DFT results

1. rhombohedral IrLiSi2O6 (R3): MACE-MPA-0 (machine-learned potential) bulk elastic modulus 193 GPa
2. rhombohedral LaRbS2 (R-3m), on the lattice of RbLaSe2: GGA-PBEsol electron band mass 0.76 m0